Formula	Space group	experiment	Functional	Magnetic moment per atom [μ_B/atom]
monoclinic Ba2YBiO6	C2/m, no. 12	-	r2SCAN	0.0
trigonal PtS2	P-3m1, no. 164	-	HSE06+D3	0.0
beta-Fe2O3	-	Fe2O3 (maghemite (γ)): saturation moment per atom 0.472 μB (0 K)	r2SCAN+U	0.0
antifluorite K2O	-	-	r2SCAN	0.0